DFT results

Compound	System	Method	Remark	Result
bare (111) face of copper	reaction C4H10O3P* + H2O → BuPO3H2 + OH* at a full inhibitor layer of butylphosphonic acid (bound by BuPO3H2 → PC4H10O3* + ½ H2; 5.4 per nm²), in-plane cell area 1.48 nm²	RPBE//r2SCAN+rVV10	r2SCAN+rVV10 missed its lab check on layers' densities and losses; other bonds change too	transition-state level, with the zero of energy at the separated reactants 1.57 eV; reaction energy before product desorption, relative to the separated reactants 1.08 eV; reaction energy from the separated reactants to the separated products -0.72 eV; desorption energy E_des of the gas-phase product -1.80 eV
reaction CH3CH2CH3(a) → CH3CH2CH2(a) + H(a) on PtSi(011), Si termination, b < a < c axis convention	-	rev-vdW-DF2	this method missed its lab check	activation barrier relative to the adsorbed reactant 1.21 eV; apparent activation energy relative to the gas-phase reactant 0.89 eV
Mo(321) with adsorbed CH3C(O)CHCCH2	-	r2SCAN+rVV10//rev-vdW-DF2	the same calculation in rev-vdW-DF2 missed its lab check on binding energies	free energy of adsorption with harmonic vibrational contributions at 200 °C and 10 Pa -3.59 eV; free energy of adsorption with harmonic vibrational contributions at 300 °C and 10 Pa -3.26 eV; free energy of adsorption with harmonic vibrational contributions at 400 °C and 10 Pa -2.94 eV
free pair of neutral beryllium and copper atoms	lowest-lying state found, measured from the free-atom dissociation limit	scalar-relativistic r2SCAN	not checked against measurements	E_int at R = 0.35 Å 655.0 eV; E_int at R = 0.4 Å 468.1 eV; E_int at R = 0.45 Å 344.2 eV; E_int at R = 0.5 Å 256.6 eV; E_int at R = 0.6 Å 144.2 eV; E_int at R = 0.7 Å 81.84 eV
amorphous InZnO_x (In/Zn = 5/1)	O atom (neighbours Zn at 2.05 Å (which has 5 O), In at 2.17 Å (4 O), In at 2.22 Å (4 O), In at 2.23 Å (5 O); 1.99 Å from the defect) at an O vacancy (charge +1; the missing O was bonded to 2 In and 1 Zn; nearest metals In at 1.6 Å, Zn at 2.1 Å, In at 2.5 Å, In at 2.6 Å and Zn at 2.7 Å)	HSE06 on r2SCAN geometries	a learned potential made the glass; it may ionize in a larger cell; this form is never the stable one in HSE06	s-orbital spin population in the atom's PAW sphere 0.011 electrons; p-electron spin moment of the atom within its PAW sphere 0.081 electrons
c-boron nitride	point defect B_i, charge +3, atom: B with 4 N at 1.52 Å and 6 B at 1.96 Å, part of the defect	r2SCAN ΔSCF	such values missed their lab check, which had only other elements	ΔE_B(B 1s) relative to the perfect crystal 5.39 eV; initial-state component of the boron 1s XPS chemical shift, referenced to the defect-free host 5.53 eV; final-state term of the B 1s CLS (referenced to the defect-free bulk) -0.14 eV
amorphous In-Zn oxide (In:Zn = 1:2)	Zn atom (bonded to 4 O; 3.37 Å from the defect) at an O vacancy (charge +2; the missing O was bonded to 2 In and 2 Zn; nearest metals In at 2.2 Å, Zn at 2.3 Å, Zn at 2.4 Å, In at 2.6 Å and Zn at 3.4 Å)	HSE06 on r2SCAN geometries	such values missed their lab check; a learned potential made the glass; includes a lasting rearrangement of the glass	⁶⁷Zn quadrupole coupling C_Q (eQV_zz/h) -16.0 MHz
β-Si3N4(0001) with 6.0 OH and 6.0 NH per nm²	reaction N-H* + Ru(dmpd)2 → N-Ru(dmpd)* + Hdmpd (Ru(dmpd)2 = bis(2,4-dimethylpentadienyl)ruthenium), 1.50 nm² cell, gas at 10 Pa	transition-state theory on ωB97M-V//r2SCAN+rVV10	r2SCAN+rVV10 missed its lab check on sticking probabilities; a higher saddle may lie on the way; the slab has a lower form; with estimated vibrations	log10 k_fwd (k_fwd in s⁻¹, adsorbed reactant) at 250 °C -10.2
asymmetric Σ9 [1-10] tilt boundary in face-centred cubic silver with boundary plane (771) in one grain and (-5-57) in the other	-	PBEsol	not checked against measurements; a lower structure may exist	work of separation (W_sep) 1.72 J m⁻²
Fd-3m germanium host with phosphorus impurities at 3.12% occupancy of the Ge site (1.4×10²¹ cm⁻³)	ordered neutral dopants, r2SCAN lattice parameters of the pristine host, site symmetry -43m	r2SCAN	not checked against measurements	interatomic distance from P averaged over its first nearest neighbors (1NN) 2.429 Å; off-site displacement of the phosphorus atom 0.00 Å; mean nearest-neighbour distance at the substitution site in the pristine host 2.458 Å
Pca2_1 ZrO2 (110) slab in vacuum (8 cation layers)	polar axis ∥ c, double-sided HCl adsorption at 1 per 37 Å² per face	r2SCAN+rVV10	the same calculation in HSE06 missed its lab check; sensitive to the arrangement of H; the k-mesh can miss a band edge	IE from the bulk valence band edge (two-face mean) 8.04 eV
2H-molybdenum disulphide	point defect Br_S	HSE06	this method missed its lab check on levels	zero-phonon line (ZPL) for hole capture at q = 0 0.87 eV; d_FC (hole capture, initial charge state 0) 0.20 eV; average phonon energy for hole capture in charge state 0 28 meV; lower-bound Huang-Rhys factor for capture of a hole by the defect with charge 0 7.4; classical activation barrier to radiationless hole capture at a centre of charge 0 0.55 eV; emission peak energy for radiative hole capture in charge state 0 0.67 eV